DFT results

SevenNet-l3i5 (machine-learned potential) predicts that Ce2InNi4Si3 in P-4m2, #115 has a G_Hill of 35.09 GPa, a polycrystalline Young's modulus (Hill) of 96.43 GPa, an elastic stiffness c11 of 182.5 GPa, an elastic stiffness c12 of 100.6 GPa, an elastic stiffness c13 of 106.8 GPa and an elastic stiffness c33 of 156.5 GPa. MACE-MPA-0 (machine-learned potential) gives HgPb2SnTe4 in P2/m, #10 a G_Hill of 11.34 GPa, a polycrystalline Young's modulus (Hill) of 30.91 GPa, a νH of 0.363, a longitudinal acoustic velocity (polycrystalline average) of 2.598 km s⁻¹, a transverse sound velocity vt of the polycrystalline aggregate of 1.204 km s⁻¹ and a Debye temperature from elastic wave velocities of 125.9 K. MACE-MPA-0 (machine-learned potential) gives Be4GeOs in F-43m, #216 a G_Hill of 108.1 GPa, a polycrystalline Young's modulus (Hill) of 290.0 GPa, an elastic stiffness c11 of 485.2 GPa, an elastic stiffness c12 of 215.6 GPa, an elastic stiffness c44 of 93.17 GPa and a νH of 0.342. PET-OMat-S (machine-learned potential) gives GaO4V in Cmmm, #65 a G_Hill of 100.2 GPa, a polycrystalline Young's modulus (Hill) of 251.9 GPa, a νH of 0.258, a longitudinal acoustic velocity (polycrystalline average) of 7.876 km s⁻¹, a transverse sound velocity vt of the polycrystalline aggregate of 4.499 km s⁻¹ and a Debye temperature from elastic wave velocities of 683.4 K. SevenNet-l3i5 (machine-learned potential) gives GaPtU in P-62m, #189 a G_Hill of 31.14 GPa, a polycrystalline Young's modulus (Hill) of 86.16 GPa, an elastic stiffness c11 of 152.0 GPa, an elastic stiffness c12 of 89.47 GPa, an elastic stiffness c13 of 114.8 GPa and an elastic stiffness c33 of 192.8 GPa. PET-MAD-S 1.6 (machine-learned potential) predicts that Al2GaGeRhSc3Sn in Imm2, #44 has a G_Hill of 57.97 GPa, a polycrystalline Young's modulus (Hill) of 143.9 GPa, a Γ-point frequency of the computational cell's topmost phonon branch of 370.3 1/cm, a relative energy E_rel (reference: Pm ordering) of 7.372 meV/atom, a νH of 0.241 and a longitudinal acoustic velocity (polycrystalline average) of 5.532 km s⁻¹. PET-OMat-S (machine-learned potential) predicts that Ir7Sb in Fm-3m has a G_Hill of 153.8 GPa, a polycrystalline Young's modulus (Hill) of 393.7 GPa, an elastic stiffness c11 of 446.2 GPa, an elastic stiffness c12 of 223.8 GPa, an elastic stiffness c44 of 191.2 GPa and a νH of 0.280. SevenNet-l3i5 (machine-learned potential) gives Co6Nb6Ta in R-3m, #166 a G_Hill of 42.65 GPa, a polycrystalline Young's modulus (Hill) of 120.0 GPa, an elastic stiffness c11 of 292.6 GPa, an elastic stiffness c12 of 178.4 GPa, an elastic stiffness c13 of 169.8 GPa and an elastic stiffness c33 of 305.7 GPa. PET-OMat-S (machine-learned potential) predicts that O12Sb6W in R-3, #148 has a G_Hill of 10.36 GPa, a polycrystalline Young's modulus (Hill) of 24.64 GPa, an elastic stiffness c11 of 19.34 GPa, an elastic stiffness c12 of 5.22 GPa, an elastic stiffness c13 of 3.88 GPa and an elastic stiffness c33 of 71.03 GPa. SevenNet-l3i5 (machine-learned potential) predicts that Ba3HfMn2O9 in P3m1, #156 has a G_Hill of 78.49 GPa, a polycrystalline Young's modulus (Hill) of 195.3 GPa, a νH of 0.244, a longitudinal acoustic velocity (polycrystalline average) of 5.771 km s⁻¹, a transverse sound velocity vt of the polycrystalline aggregate of 3.357 km s⁻¹ and a Debye temperature from elastic wave velocities of 466.6 K. MACE-MPA-0 (machine-learned potential) gives Au3Mo2Ni3 in Pmmn, #59 a G_Hill of 55.65 GPa, a polycrystalline Young's modulus (Hill) of 153.2 GPa, a νH of 0.376, a longitudinal acoustic velocity (polycrystalline average) of 4.564 km s⁻¹, a transverse sound velocity vt of the polycrystalline aggregate of 2.032 km s⁻¹ and a Debye temperature from elastic wave velocities of 278.2 K. PET-OMat-S (machine-learned potential) predicts that Al4Co5Nb2Ni in I4/mmm, #139 has a G_Hill of 88.11 GPa, a polycrystalline Young's modulus (Hill) of 227.2 GPa, an elastic stiffness c11 of 300.1 GPa, an elastic stiffness c12 of 101.7 GPa, an elastic stiffness c13 of 137.9 GPa and an elastic stiffness c33 of 263.0 GPa. DFT (r2SCAN) predicts that CdCl6CsIn in P312, #149 (on the lattice of CsGaCdCl6) has a G_Hill of 6.56 GPa, a polycrystalline Young's modulus (Hill) of 18.02 GPa, an elastic stiffness c11 of 37.40 GPa, an elastic stiffness c12 of 21.62 GPa and an elastic stiffness c13 of 18.87 GPa. PET-OMAD-S (machine-learned potential) gives Sr2PtAuGa12 in I4/mmm a G_Hill of 22.44 GPa, a polycrystalline Young's modulus (Hill) of 60.53 GPa, an elastic stiffness c11 of 91.17 GPa, an elastic stiffness c12 of 51.31 GPa, an elastic stiffness c13 of 56.19 GPa and an elastic stiffness c33 of 90.30 GPa. SevenNet-0 (machine-learned potential) predicts that Cd7MgSeTe7 in R3m, #160 has a G_Hill of 10.35 GPa, a polycrystalline Young's modulus (Hill) of 28.29 GPa, an elastic stiffness c11 of 51.81 GPa, an elastic stiffness c12 of 28.52 GPa, an elastic stiffness c13 of 25.94 GPa and an elastic stiffness c33 of 54.28 GPa. MACE-MPA-0 (machine-learned potential) predicts that Cr2VNb2N5 in P-1 (P-1 order) has a G_Hill of 87.41 GPa, a polycrystalline Young's modulus (Hill) of 233.8 GPa, a Γ-point frequency of the computational cell's topmost phonon branch of 556.8 1/cm, a relative energy E_rel (reference: C2/m ordering) of -25.75 meV/atom, a νH of 0.337 and a longitudinal acoustic velocity (polycrystalline average) of 7.075 km s⁻¹.